Q: What does r²SCAN+rVV10 give for tetragonal Cu2BeI4 [I-42m]?
A: The ΔH_f is -0.37 eV atom⁻¹.